Simulation summary

At the G0W0@ωB97X-D3(BJ)//ωB97X-D3(BJ) level, gaseous SiMe(OH)2 (name: dihydroxo(methyl)silicon) (remark: not checked against measurements) shows a binding energy of occupied level 13 (counted from the highest, with levels of like energy grouped) of 15.0 eV, a binding energy of occupied level 14 (counted from the highest, with levels of like energy grouped) of 17.7 eV, a binding energy of occupied level 15 (counted from the highest, with levels of like energy grouped) of 18.9 eV, a binding energy of occupied level 16 (counted from the highest, with levels of like energy grouped) of 22.8 eV, a binding energy of occupied level 17 (counted from the highest, with levels of like energy grouped) of 31.3 eV and a binding energy of occupied level 18 (counted from the highest, with levels of like energy grouped) of 31.8 eV. According to DFT (r2SCAN), a Zn atom (bonded to 3 O; to 4 O without the defect; 1.69 Å from the defect) at an O vacancy with one H 2.7 Å away (charge -1; as H on metal; the missing O was bonded to 2 In and 1 Zn; the metals nearest to the vacant site are Zn at 1.7 Å, In at 1.7 Å, In at 2.3 Å, Zn at 3.2 Å and In at 3.3 Å) in low-density non-crystalline InGaZnO₄ (mass density 5.53 g/cm³) (remark: such values missed their lab check; a learned potential made the glass; metals trap two of the electrons, and in HSE06 such forms are almost never as stable as charge +1; the sign means little, as η is near 1) has a quadrupole coupling C_Q of ⁶⁷Zn of -10.5 MHz and a field-gradient asymmetry η of 0.98. According to r²SCAN ΔSCF on r²SCAN+rVV10 geometries, a C atom (in C5HF6O2; bonded to O and 2 C; one of 2 alike) of reacted hexafluoroacetylacetone (enol) (split into C5HF6O2 (on Hf) and H (on O)) on hydroxylated monoclinic HfO2(001), with 7.6 bridging OH per nm² (coverage 0.95 per nm²) (remark: its lab check passed, but had no case like this; other products may be lower; less sure, as electrons probably drifted into a level that the hole pulls down) has a core-level C 1s binding energy (from the vacuum level of the adsorbate-free surface, calibrated to one measured line) of 292.54 eV. At the PBE0-D3(BJ)/SMD//B3LYP-D4 level, Si-O bond breaking by H₃PO₄(aq) in SiO₂ modeled as a SiF₃-OSi(OH)₃ cluster (4 further explicit waters, etchant at 1 mol/L, associative path) (remark: this method missed its lab check) shows a Gibbs energy of the third intermediate relative to the separated reactants (adduct, 25 °C) of 25.7 kJ/mol, a Gibbs energy of the fourth intermediate relative to the separated reactants (adduct, 25 °C) of 40.0 kJ/mol and a Gibbs energy of the product complex relative to the separated reactants (25 °C) of 16.1 kJ/mol. At the optB88-vdW//rev-vdW-DF2 level, the surface step SiH₄* → SiH₃* + H* on the Si-terminated (011) facet of MnP-structured RhSi (axis convention b < a < c) at 12.6 Si/nm² precoverage (1.58 nm² cell) (remark: the same calculation in rev-vdW-DF2 missed its lab check on clean surfaces' barriers; the search may have missed a lower arrangement of the layer) shows an activation barrier from the adsorbed reactant of 0.46 eV, a reverse activation barrier from the separately adsorbed products of 1.17 eV and an energy of the transition state relative to the gas-phase reactant of 0.15 eV. According to PBE0-D3(BJ)//ωB97X-D3(BJ), the gas-phase abstraction Cu(P(CH3)3)(acac) + O → Cu(P(CH2)(CH3)2)(acac) + OH (acac: acetylacetonate) (remark: the same calculation in ωB97M-V missed its lab check on activation energies; the saddle lies below the separated products) has an activation enthalpy at 298 K (from separated reactants, triplet path) of -130.1 kJ/mol. At the PBEsol on HSE06 geometries level, a defect pair of a vacant Al site and C incorporated on the Al sublattice (Va_Al–C_Al) in α-aluminium oxide (charge +3, spin 5/2, about C1 symmetry, nucleus: O with 4 Al at 1.87 to 1.98 Å, 9.23 Å from the atom with the most spin) shows an isotropic ¹⁷O hyperfine coupling a of -3.49 MHz, an axial ¹⁷O hyperfine coupling b (A∥ = a + 2b) of -5.05 MHz, a quadrupole coupling eQVzz/h of ¹⁷O of 3.05 MHz and a net spin on the atom (in its Voronoi cell) of 0.160 electrons. At the r²SCAN on r²SCAN+rVV10 geometries level, a free-standing (101) slab of tetragonal (P42/nmc) ZrO₂ with 6 cation layers (indexed on a 3.6 × 3.6 × 5.2 Å cell, 1×2 cell, bare, doped with 1 Si for Zr per 91 Å² cell, dopants in the second cation layer) (remark: not checked against measurements) shows a solution energy (taking up α-cristobalite and giving off monoclinic ZrO2) of 0.647 eV per Si and a change on doping in the vacuum-level step (face near the dopants minus far face) of 0.08 eV. According to r²SCAN+rVV10, the reaction SiH2Cl2(g) → SiH2Cl* + Cl* (dissociative adsorption; SiH2Cl goes to the Ge atom and Cl to the Sn atom) at neighbouring atoms of two dimers in one row (bare Ge and bare Sn) on hydrogen-passivated (2×1) reconstruction of the germanium (001) surface, outside the reaction site (2.56 nm² cell) (remark: this method missed its lab check on barriers) has an activation barrier (from the adsorbed state) of 0.50 eV, a transition-state energy (relative to the separated reactants) of -0.01 eV, a reverse barrier of 1.66 eV and an overall barrier (largest rise from any state to a later one) of 0.50 eV. At the HSE06 on r²SCAN geometries level, an O atom (bonded to 2 In and 2 Ga at 1.91 to 2.41 Å) in a-InGaO (In:Ga = 1:5) (defect-free, quenched sample 4) (remark: such values missed their lab check; a learned potential made the glass; the sign means little, as η is near 1) shows a quadrupole coupling C_Q of ¹⁷O of -1.86 MHz. According to rev-vdW-DF2, the band of the bend of OH bonded to Ge (one mode per cell) at the reacting site before the step Ge-O-H* + Hf(NMe2)4 → Ge-O-Hf(NMe2)3* + HNMe2 (earlier: GeCl4 binds at O-H and loses Cl as HCl, then H2O replaces the grafted group's Cl with OH, releasing HCl (three times)) on hydroxylated α-cristobalite SiO₂(101) (single silanols, 4.9 OH/nm²) (1.6 nm² cell) (remark: not checked against measurements) has an infrared intensity (per cell, field normal to the surface) of 2.8 km/mol. At the HSE06 on r²SCAN geometries level, interstitial H at the core of the 30° Shockley partial dislocation with Te core atoms in CdTe (cadmium telluride) in No. 216 (Burgers vector 1/6⟨112⟩, line along ⟨110⟩, glide plane (111), lowest core structure found, one defect per 18.5 Å of line) (remark: not checked against measurements) shows a most stable charge state (at the core, Fermi level 57% of the way up the gap) of 1 e, a most stable charge state (in the bulk, Fermi level 57% of the way up the gap) of 1 e and a transition level above the bulk valence band (+1/-1, in the bulk) of 1.34 eV.